DFT results

## a-SiOCN containing 11 at.% H (Si40O40N18C10H14 cell), reaction Si-O + H2O → Si-OH + H-O of one molecule with one Si-O bond, at one 1.65 Å bond picked for a low transition state, with the attacked Si bonded to 2 O and 2 N, and the leaving O to 2 Si at an angle of 134° to the bond
transition-state theory on r2SCAN+rVV10 results
remark: not checked against measurements; the glass is a bond-switching model; no tunnelling or back reaction
log10 of the frequency factor in s⁻¹ at 900 °C, zero-point term included: 11.5

## SiOₓ (amorphous, x = 1.75, cell formula Si40O70), reaction Si-Si + H2O → Si-OH + H-Si of one molecule with one Si-Si bond, at one 2.29 Å bond picked for a low transition state and as typical, with the attacked Si bonded to 3 O and 1 Si, and the leaving Si to 3 O and 1 Si at angles of 100°, 109° and 120° to the bond
transition-state theory on r2SCAN+rVV10 results
remark: not checked against measurements; the glass is a bond-switching model; other bonds change too; no tunnelling or back reaction
log10 of the frequency factor in s⁻¹ at 900 °C, zero-point term included: 13.5

## glassy SiO2 of low density, reaction Si-O + HF → Si-F + H-O of one molecule with one Si-O bond, at one 1.62 Å bond picked as typical, with the attacked Si bonded to 4 O, and the leaving O to 2 Si at an angle of 125° to the bond
transition-state theory on r2SCAN+rVV10 results
remark: not checked against measurements; the glass is a bond-switching model; the attacked bond doesn't fully break; no tunnelling or back reaction
log10 of the frequency factor in s⁻¹ at 25 °C, zero-point term included: 13.9
decadic logarithm of the rate coefficient in s⁻¹ for a molecule in the site neighbouring the bond at 400 °C: 5.2
log10 of the reaction rate per bond in s⁻¹ at 400 °C, in equilibrium with the gas at 1 bar: -1.4
log10 of the frequency factor in s⁻¹ at 400 °C, zero-point term included: 13.2
decadic logarithm of the rate coefficient in s⁻¹ for a molecule in the site neighbouring the bond at 900 °C: 8.4
log10 of the reaction rate per bond in s⁻¹ at 900 °C, in equilibrium with the gas at 1 bar: 1.6

## hydrogenated amorphous silicon carbonitride (SiCN:H) with 39% H (modelled as Si36N22C28H54), reaction Si-CH3 + NH3 → Si-NH2 + CH4 of one molecule with one Si-CH3 bond, at one 1.86 Å bond picked for a low transition state, with the attacked Si bonded to 2 N and 2 C, and the leaving C to 3 H and 1 Si at angles of 110°, 111° and 112° to the bond
transition-state theory on r2SCAN+rVV10 results
remark: not checked against measurements; the glass is a bond-switching model; no tunnelling or back reaction
log10 of the frequency factor in s⁻¹ at 25 °C, zero-point term included: 13.1
decadic logarithm of the rate coefficient in s⁻¹ for a molecule in the site neighbouring the bond at 400 °C: -3.4
log10 of the reaction rate per bond in s⁻¹ at 400 °C, in equilibrium with the gas at 1 bar: -6.8
log10 of the frequency factor in s⁻¹ at 400 °C, zero-point term included: 11.9
decadic logarithm of the rate coefficient in s⁻¹ for a molecule in the site neighbouring the bond at 900 °C: 2.7
log10 of the reaction rate per bond in s⁻¹ at 900 °C, in equilibrium with the gas at 1 bar: -1.4

## Si2N2O glass, reaction Si-O + HBr → Si-Br + H-O of one molecule with one Si-O bond, at one 1.6 Å bond picked as typical, with the attacked Si bonded to 3 O and 1 N, and the leaving O to 2 Si at an angle of 145° to the bond
transition-state theory on r2SCAN+rVV10 results
remark: not checked against measurements; a learned potential made the glass; other bonds change too; the attacked bond doesn't fully break; no tunnelling or back reaction
log10 of the frequency factor in s⁻¹ at 900 °C, zero-point term included: 12.8

## organosilicate glass (SiCOH) with one methyl group to three Si (modelled as Si30C10O55H30), reaction Si-CH3 + H2 → Si-H + CH4 of one molecule with one Si-CH3 bond, at one 1.84 Å bond picked for a low transition state, with the attacked Si bonded to 3 O and 1 C, and the leaving C to 3 H and 1 Si at angles of 109°, 110° and 115° to the bond
transition-state theory on r2SCAN+rVV10 results
remark: not checked against measurements; the glass is a bond-switching model; other bonds change too; no tunnelling or back reaction
log10 of the frequency factor in s⁻¹ at 25 °C, zero-point term included: 9.2
decadic logarithm of the rate coefficient in s⁻¹ for a molecule in the site neighbouring the bond at 400 °C: -12.6
log10 of the reaction rate per bond in s⁻¹ at 400 °C, in equilibrium with the gas at 1 bar: -15.5
log10 of the frequency factor in s⁻¹ at 400 °C, zero-point term included: 9.3
decadic logarithm of the rate coefficient in s⁻¹ for a molecule in the site neighbouring the bond at 900 °C: -3.4
log10 of the reaction rate per bond in s⁻¹ at 900 °C, in equilibrium with the gas at 1 bar: -6.2

## fluorosilicate glass (SiOF) with 7% F (modelled as Si36F8O68), reaction Si-O + HCl → Si-Cl + H-O of one molecule with one Si-O bond, at one 1.63 Å bond picked for a low transition state, with the attacked Si bonded to 4 O, and the leaving O to 2 Si at an angle of 132° to the bond
transition-state theory on r2SCAN+rVV10 results
remark: not checked against measurements; the glass is a bond-switching model; the highest of 2 saddles; rough, as the saddle's unstable mode wasn't resolved; no tunnelling or back reaction
log10 of the frequency factor in s⁻¹ at 25 °C, zero-point term included: 9.5
decadic logarithm of the rate coefficient in s⁻¹ for a molecule in the site neighbouring the bond at 400 °C: 0.4
log10 of the reaction rate per bond in s⁻¹ at 400 °C, in equilibrium with the gas at 1 bar: -2.2
log10 of the frequency factor in s⁻¹ at 400 °C, zero-point term included: 10.2
decadic logarithm of the rate coefficient in s⁻¹ for a molecule in the site neighbouring the bond at 900 °C: 4.8
log10 of the reaction rate per bond in s⁻¹ at 900 °C, in equilibrium with the gas at 1 bar: 1.0

## organosilicate glass (SiCOH) with one methyl group to each Si (modelled as Si22C22O33H66), reaction Si-CH3 + HF → Si-F + CH4 of one molecule with one Si-CH3 bond, at one 1.85 Å bond picked for a low product, with the attacked Si bonded to 3 O and 1 C, and the leaving C to 3 H and 1 Si at angles of 110°, 110° and 113° to the bond
transition-state theory on r2SCAN+rVV10 results
remark: not checked against measurements; the glass is a bond-switching model; no tunnelling or back reaction
log10 of the frequency factor in s⁻¹ at 900 °C, zero-point term included: 12.6

## porous OSG (SiCOH) with CH3/Si = 2/3 (Si27C18O45H54 cell), reaction Si-O + H2O → Si-OH + H-O of one molecule with one Si-O bond, at one 1.61 Å bond picked for a low transition state, with the attacked Si bonded to 4 O, and the leaving O to 2 Si at an angle of 133° to the bond
transition-state theory on r2SCAN+rVV10 results
remark: not checked against measurements; the glass is a bond-switching model; no tunnelling or back reaction
log10 of the frequency factor in s⁻¹ at 25 °C, zero-point term included: 12.1
decadic logarithm of the rate coefficient in s⁻¹ for a molecule in the site neighbouring the bond at 400 °C: 1.1
log10 of the reaction rate per bond in s⁻¹ at 400 °C, in equilibrium with the gas at 1 bar: -2.1
log10 of the frequency factor in s⁻¹ at 400 °C, zero-point term included: 11.2
decadic logarithm of the rate coefficient in s⁻¹ for a molecule in the site neighbouring the bond at 900 °C: 5.1
log10 of the reaction rate per bond in s⁻¹ at 900 °C, in equilibrium with the gas at 1 bar: 1.1

## GeO2 glass, reaction Ge-O + HF → Ge-F + H-O of one molecule with one Ge-O bond, at one 1.76 Å bond picked as typical, with the attacked Ge bonded to O at 1.74, O at 1.76, O at 1.76 and O at 1.77 Å, and the leaving O to 2 Ge at an angle of 126° to the bond
transition-state theory on r2SCAN+rVV10 results
remark: not checked against measurements; a learned potential made the glass; the attacked bond doesn't fully break; no tunnelling or back reaction
log10 of the frequency factor in s⁻¹ at 900 °C, zero-point term included: 12.4

## H-free amorphous silicon oxycarbide with 9 at.% C (Si42C10O64 model), reaction Si-O + HCl → Si-Cl + H-O of one molecule with one Si-O bond, at one 1.68 Å bond picked for a low product, with the attacked Si bonded to 3 O and 1 C, and the leaving O to 2 Si at an angle of 125° to the bond
transition-state theory on r2SCAN+rVV10 results
remark: not checked against measurements; the glass is a bond-switching model; no tunnelling or back reaction
log10 of the frequency factor in s⁻¹ at 900 °C, zero-point term included: 11.7

## phosphosilicate glass with one P to eight Si (modelled as Si32P4O74), reaction P-O + HF → P-F + H-O of one molecule with one P-O bond, at one 1.55 Å bond picked as typical, with the attacked P bonded to 4 O, and the leaving O to 1 P and 1 Si at an angle of 147° to the bond
transition-state theory on r2SCAN+rVV10 results
remark: not checked against measurements; the glass is a bond-switching model; other bonds change too; the highest of 3 saddles; the H passes by way of another atom; a higher saddle may lie on the way; no tunnelling or back reaction
log10 of the frequency factor in s⁻¹ at 900 °C, zero-point term included: 13.0

## InGaZnO4 glass, reaction In-O + H2O → In-OH + H-O of one molecule with one In-O bond, at one 2.27 Å bond picked as typical, with the attacked In bonded to 6 O, and the leaving O to 2 Ga, 1 Zn and 1 In at angles of 95°, 96° and 96° to the bond
transition-state theory on r2SCAN+rVV10 results
remark: not checked against measurements; a learned potential made the glass; other bonds change too; includes the molecule's move from another atom, where it may react more easily; the attacked bond doesn't fully break; a higher saddle may lie on the way; no tunnelling or back reaction
log10 of the frequency factor in s⁻¹ at 25 °C, zero-point term included: 14.3
log10 of the frequency factor in s⁻¹ at 400 °C, zero-point term included: 13.8
log10 of the frequency factor in s⁻¹ at 900 °C, zero-point term included: 13.6

## amorphous Si28B6P4O75 (BPSG, 3 B : 2 P : 14 Si), reaction P-O + NH3 → P-NH2 + H-O of one molecule with one P-O bond, at one 1.58 Å bond picked for a low transition state and for a low product, with the attacked P bonded to 4 O, and the leaving O to 1 P and 1 Si at an angle of 122° to the bond
transition-state theory on r2SCAN+rVV10 results
remark: not checked against measurements; the glass is a bond-switching model; other bonds change too; includes the molecule's move from another atom, where it may react more easily; no tunnelling or back reaction
log10 of the frequency factor in s⁻¹ at 25 °C, zero-point term included: 14.1
decadic logarithm of the rate coefficient in s⁻¹ for a molecule in the site neighbouring the bond at 400 °C: -1.1
log10 of the frequency factor in s⁻¹ at 400 °C, zero-point term included: 13.5
decadic logarithm of the rate coefficient in s⁻¹ for a molecule in the site neighbouring the bond at 900 °C: 4.9
log10 of the frequency factor in s⁻¹ at 900 °C, zero-point term included: 13.3

## amorphous Zn2SiO4, reaction Zn-O + H2O → Zn-OH + H-O of one molecule with one Zn-O bond, at one 2.07 Å bond picked as typical, with the attacked Zn bonded to 5 O, and the leaving O to 1 Si and 3 Zn at angles of 96°, 117° and 121° to the bond
transition-state theory on r2SCAN+rVV10 results
remark: not checked against measurements; a learned potential made the glass; other bonds change too; rough, as the saddle's unstable mode wasn't resolved; a higher saddle may lie on the way; no tunnelling or back reaction
log10 of the frequency factor in s⁻¹ at 25 °C, zero-point term included: 14.0
log10 of the frequency factor in s⁻¹ at 400 °C, zero-point term included: 13.5
log10 of the frequency factor in s⁻¹ at 900 °C, zero-point term included: 13.3

## Si4O5N2 glass, reaction Si-N + H2O → Si-OH + H-N of one molecule with one Si-N bond, at one 1.76 Å bond picked as typical, with the attacked Si bonded to 3 O and 1 N, and the leaving N to 3 Si at angles of 111° and 119° to the bond
transition-state theory on r2SCAN+rVV10 results
remark: not checked against measurements; a learned potential made the glass; the highest of 2 saddles; no tunnelling or back reaction
log10 of the frequency factor in s⁻¹ at 25 °C, zero-point term included: 12.8
decadic logarithm of the rate coefficient in s⁻¹ for a molecule in the site neighbouring the bond at 400 °C: -1.8
log10 of the reaction rate per bond in s⁻¹ at 400 °C, in equilibrium with the gas at 1 bar: -6.1
log10 of the frequency factor in s⁻¹ at 400 °C, zero-point term included: 11.9
decadic logarithm of the rate coefficient in s⁻¹ for a molecule in the site neighbouring the bond at 900 °C: 3.8
log10 of the reaction rate per bond in s⁻¹ at 900 °C, in equilibrium with the gas at 1 bar: -1.3

## a-SiC:H (42 at.% H, Si40C44H60), reaction Si-H + HF → Si-F + H2 of one molecule with one Si-H bond, at one 1.49 Å bond picked for a low transition state, with the attacked Si bonded to H at 1.49, C at 1.85, C at 1.93 and C at 1.97 Å, and the leaving H to 1 Si
transition-state theory on r2SCAN+rVV10 results
remark: not checked against measurements; the glass is a bond-switching model; no tunnelling or back reaction
log10 of the frequency factor in s⁻¹ at 25 °C, zero-point term included: 13.7
decadic logarithm of the rate coefficient in s⁻¹ for a molecule in the site neighbouring the bond at 400 °C: 4.0
log10 of the reaction rate per bond in s⁻¹ at 400 °C, in equilibrium with the gas at 1 bar: -0.2
log10 of the frequency factor in s⁻¹ at 400 °C, zero-point term included: 13.0
decadic logarithm of the rate coefficient in s⁻¹ for a molecule in the site neighbouring the bond at 900 °C: 7.6
log10 of the reaction rate per bond in s⁻¹ at 900 °C, in equilibrium with the gas at 1 bar: 2.4

## amorphous SiO2 with one OH group to six Si (modelled as Si36O75H6), reaction Si-OH + HF → Si-F + H2O of one molecule with one Si-OH bond, at one 1.61 Å bond picked as typical, with the attacked Si bonded to 4 O, and the leaving O to 1 H and 1 Si at an angle of 124° to the bond
transition-state theory on r2SCAN+rVV10 results
remark: not checked against measurements; the glass is a bond-switching model; the highest of 2 saddles; no tunnelling or back reaction
log10 of the frequency factor in s⁻¹ at 900 °C, zero-point term included: 12.4